DFT results

Compound	Space group	Functional	Hole mass (along b) [m_e]	Hole mass (at 3° from a) [m_e]
SrFeO2Br	C2/m	r²SCAN+U	18	27